indium(III) phosphide (InP) (space group F-43m), Sb_In at the (110) APB, translated along the interface relative to the ideal geometry, total charge 0 / HSE06 on r2SCAN geometries (remark: not checked against measurements; the reference site may not be converged) / segregation energy at the site closest to the fault plane (negative = bound): -0.534 eV
carborundum (SiC) (space group F-43m), P_C at the (111) intrinsic stacking fault, q = +1 / r2SCAN (VASP) (remark: not checked against measurements; uncertain by about 0.01 eV from the potential step across the fault) / dopant segregation energy at the site closest to the fault plane, taken from the side of the polar fault with the lower dopant energy, negative values meaning segregation is favored: 0.151 eV / dopant segregation energy at the most favorable site near the fault, taken from the side of the polar fault with the lower dopant energy, negative values meaning segregation is favored: -0.034 eV
iridium (Ir) (space group Fm-3m), Fe_Ir at the (111) intrinsic stacking fault / PBEsol on r2SCAN geometries (remark: not checked against measurements) / segregation energy at the site closest to the fault plane (negative = bound): -0.233 eV
elemental silver (Ag) (space group Fm-3m), Fe_Ag at the (111) intrinsic stacking fault / PBEsol on r2SCAN geometries (remark: not checked against measurements) / segregation energy at the site closest to the fault plane (negative = bound): 0.048 eV / ΔE_seg (most favorable site near the fault, negative = segregation favored): 0.008 eV
scandium trialuminide (Al3Sc) (space group Pm-3m), ruthenium on the scandium sublattice at an SISF on (111), rigid-body shift (1/3)[-1-12] / PBEsol on r2SCAN geometries (remark: not checked against measurements; the reference site may not be converged; a lower structure may be missing) / segregation energy at the site closest to the fault plane (negative = bound): -0.494 eV
substitutional Ga at the Co site 3.0 Å below the Co/Si-terminated CoSi(100) surface / RPBE on rescaled rev-vdW-DF2 geometries (remark: the same calculation in rev-vdW-DF2 missed its lab check on pure metals; metastable, as a structure with a displaced host atom lies lower) / impurity segregation energy, E(this site) − E(same site type 4.3 Å deep): -0.44 eV
aluminium arsenide (AlAs) (space group F-43m), Zn_Al at the (111) intrinsic stacking fault, q = -1 / r²SCAN (remark: not checked against measurements) / dopant segregation energy at the site closest to the fault plane, taken from the side of the polar fault with the lower dopant energy, negative values meaning segregation is favored: 0.032 eV / dopant segregation energy at the most favorable site near the fault, taken from the side of the polar fault with the lower dopant energy, negative values meaning segregation is favored: 0.003 eV
wolfram (W) (space group Im-3m), scandium on a tungsten site at a coherent twin boundary (CTB) on (112) / RPBE on r2SCAN geometries (remark: not checked against measurements) / segregation energy at the site closest to the fault plane (negative = bound): -0.009 eV
ruthenium metal (Ru) (space group P6_3/mmc), substitutional Mg on the Ru site at the maximum of the generalized stacking fault energy (GSFE) curve for 1/3[-12-10] slip on the (10-10) plane / r²SCAN (remark: not checked against measurements) / segregation energy at the site closest to the fault plane (negative = bound): -0.607 eV
tantalum metal (Ta) (space group Im-3m), V_Ta at the peak of the γ-line for 1/2[1-11] shear on the (110) plane / PBEsol on r2SCAN geometries (remark: not checked against measurements) / segregation energy at the site closest to the fault plane (negative = bound): -0.617 eV
zinc telluride (ZnTe) (space group F-43m), Hg_Zn at the (111) intrinsic stacking fault, q = 0 / HSE06 on r2SCAN geometries (remark: not checked against measurements) / segregation energy at the site closest to the fault plane (negative = bound): -0.010 eV
ruthenium monoaluminide (RuAl) (space group Pm-3m), Nb_Al at the (110) APB, shift vector 1/2[1-11], laterally offset from the ideal fault structure / PBEsol on r2SCAN geometries (remark: not checked against measurements) / segregation energy at the site closest to the fault plane (negative = bound): 0.082 eV / ΔE_seg (most favorable site near the fault, negative = segregation favored): 0.004 eV
gallium(III) phosphide (GaP) (space group F-43m), Si_P at the (111) intrinsic stacking fault, q = -1 / HSE06 on r2SCAN geometries (VASP) (remark: not checked against measurements; uncertain by about 0.005 eV from the potential step across the fault) / dopant segregation energy at the site closest to the fault plane, taken from the side of the polar fault with the lower dopant energy, negative values meaning segregation is favored: 0.003 eV / dopant segregation energy at the most favorable site near the fault, taken from the side of the polar fault with the lower dopant energy, negative values meaning segregation is favored: 0.001 eV
gold (Au) (space group Fm-3m), chromium on a gold site at a coherent twin boundary (CTB) on (111) / r²SCAN (remark: not checked against measurements) / segregation energy at the site closest to the fault plane (negative = bound): 0.032 eV / ΔE_seg (most favorable site near the fault, negative = segregation favored): 0.007 eV
InN (space group P63mc), Sn on N's site at the I2 stacking fault on (0001), charge -1 / r²SCAN (remark: not checked against measurements) / dopant segregation energy at the site closest to the fault plane, taken from the side of the polar fault with the lower dopant energy, negative values meaning segregation is favored: -0.150 eV
aluminium (Al) (space group Fm-3m), Ni_Al at the (111) intrinsic stacking fault / r2SCAN (VASP) (remark: not checked against measurements) / segregation energy at the site closest to the fault plane (negative = bound): 0.061 eV / ΔE_seg (most favorable site near the fault, negative = segregation favored): -0.033 eV